First-principles data

r2SCAN run on cubic antiperovskite Ca3SbN finished: density = 3.74 g/cm³, energy above competing phases = -130 meV/atom, cohesive energy = 4.02 eV/atom
r2SCAN+rVV10 run on PbMo2Ta7 in P4/nmm finished: density = 14.94 g/cm³, cohesive energy = 7.37 eV/atom, states at Fermi level = 0.85 per eV per atom
r2SCAN run on Cu2PbSiS4 in I-42m finished: density = 5.08 g/cm³, energy above competing phases = 50 meV/atom, cohesive energy = 3.92 eV/atom [experimental value: Cu2PbSiS4 (α, trigonal): density 5.0664 g/cm³ (calculated from X-ray cell)]
r2SCAN run on BeCs2SiO4 in F-43m finished: density = 5.26 g/cm³, energy above competing phases = 54 meV/atom, cohesive energy = 5.19 eV/atom
r2SCAN run on rhombohedral LaOF finished: density = 6.05 g/cm³, energy above competing phases = -58 meV/atom, cohesive energy = 6.70 eV/atom [experimental value: LaOF (phase not stated): density 6.02 g/cm³]
r2SCAN run on Al3Zr4Ge in Pmm2 finished: density = 5.48 g/cm³, energy above competing phases = 47 meV/atom, cohesive energy = 5.30 eV/atom, states at Fermi level = 0.59 per eV per atom
r2SCAN+rVV10 run on NaScZrTe4 in R3m finished: density = 5.43 g/cm³, energy above competing phases = 68 meV/atom, cohesive energy = 4.24 eV/atom, states at Fermi level = 0.28 per eV per atom
r2SCAN run on GaCsCl4 in Pnma finished: density = 2.87 g/cm³, energy above competing phases = -92 meV/atom, cohesive energy = 3.24 eV/atom
r2SCAN run on CuErBaS3 in Cmcm finished: density = 5.66 g/cm³, energy above competing phases = -73 meV/atom
r2SCAN run on Ta6AsSe3 in P2_1/m finished: density = 12.53 g/cm³, cohesive energy = 6.29 eV/atom, states at Fermi level = 0.49 per eV per atom
r2SCAN run on TlNi4Nd in F-43m finished: density = 10.73 g/cm³, states at Fermi level = 0.587 per eV per atom
r2SCAN run on Ru2CsP2 in I4/mmm finished: density = 5.74 g/cm³, energy above competing phases = -94 meV/atom, cohesive energy = 4.75 eV/atom, states at Fermi level = 0.45 per eV per atom
r2SCAN run on Sm4SrS5F5 in I4/mmm finished: density = 5.87 g/cm³, energy above competing phases = 12 meV/atom
r2SCAN+U run on FeBa2O4 in I4/mmm finished: density = 6.22 g/cm³, energy above competing phases = -30 meV/atom, states at Fermi level = 0.08 per eV per atom
PBE run on IrBa2LiP in P6_3/mmc finished: density = 5.95 g/cm³, energy above competing phases = 327 meV/atom, cohesive energy = 3.54 eV/atom, states at Fermi level = 1.14 per eV per atom
r2SCAN run on ZrSiTe in P4/nmm finished: density = 5.87 g/cm³, energy above competing phases = -37 meV/atom, cohesive energy = 5.11 eV/atom, states at Fermi level = 0.23 per eV per atom [experimental value: density 6.309 g/cm³ (tetragonal, X-ray density from lattice parameters)]
r2SCAN run on HfLi2F6 in P-31m finished: density = 5.21 g/cm³, energy above competing phases = -15 meV/atom, cohesive energy = 5.36 eV/atom
r2SCAN run on Mg3Cu2S4 in R-3m finished: density = 3.69 g/cm³, energy above competing phases = 36 meV/atom, cohesive energy = 3.91 eV/atom
r2SCAN+rVV10 run on GaGe14VO32 in Cm finished: density = 6.12 g/cm³, energy above competing phases = 20 meV/atom, cohesive energy = 5.19 eV/atom
r2SCAN+rVV10 run on Tl3AsS3 in R3m finished: density = 7.05 g/cm³, energy above competing phases = -26 meV/atom, cohesive energy = 3.16 eV/atom [experimental value: density 7.18 g/cm³ (ellisite, calculated from X-ray cell)]
r2SCAN run on CoThGe2Si in I4mm finished: density = 8.79 g/cm³, energy above competing phases = 68 meV/atom, cohesive energy = 5.15 eV/atom, states at Fermi level = 0.29 per eV per atom
r2SCAN run on AgSb3P12 in Pnma finished: density = 3.61 g/cm³, energy above competing phases = 47 meV/atom, cohesive energy = 3.18 eV/atom
r2SCAN run on UAu4Cd2 in I4/mmm finished: density = 14.63 g/cm³, energy above competing phases = -43 meV/atom, cohesive energy = 3.41 eV/atom, states at Fermi level = 0.48 per eV per atom
r2SCAN run on CmAl4 in Imma finished: density = 6.19 g/cm³, energy above competing phases = 1 meV/atom, cohesive energy = 3.96 eV/atom, states at Fermi level = 0.21 per eV per atom